{"formula": "hexagonal Ni3GeTe2", "sg": "P63/mmc", "xc": "r2SCAN+rVV10", "lattice parameter a [Å]": 3.907, "cell length c [Å]": 16.42, "volumetric mass density [g/cc]": 7.710, "average nearest-neighbor distance [Å]": 2.466, "experiment": "a = 3.911, c = 16.02 Å (hexagonal), density = 7.89 g/cm³ (hexagonal, X-ray density)"}
{"formula": "SrCaMgAl7", "sg": "P-4m2", "xc": "r2SCAN meta-GGA", "lattice parameter a [Å]": 4.397, "cell length c [Å]": 22.93, "volumetric mass density [g/cc]": 2.553, "average nearest-neighbor distance [Å]": 2.785, "distance from calcium to the closest atom in its first coordination shell [Å]": 3.345, "maximum distance from Ca to its first-shell neighbors [Å]": 3.661}
{"formula": "triclinic Ag2CdCu3Ga2S8", "sg": "P1", "case": "at a pressure of 8 GPa", "xc": "r2SCAN meta-GGA", "lattice parameter a [Å]": 6.260, "lattice constant b [Å]": 6.223, "cell length c [Å]": 7.585, "volumetric mass density [g/cc]": 5.140, "average nearest-neighbor distance [Å]": 2.245, "⟨d⟩ from the Cu site to its 4 NNs [Å]": 2.208}
{"formula": "B8 BaO", "case": "-1.6% equibiaxial strain in (11-20)", "xc": "HSE06 hybrid DFT", "lattice parameter a [Å]": 3.750, "cell length c [Å]": 6.488, "volumetric mass density [g/cc]": 6.349, "average nearest-neighbor distance [Å]": 2.690, "distance from barium to the closest atom in its first coordination shell [Å]": 2.690, "maximum distance from Ba to its first-shell neighbors [Å]": 2.733, "experiment": "unstrained BaO (rock salt, Fm-3m): density = 5.992 g/cm³ (298 K, X-ray density)"}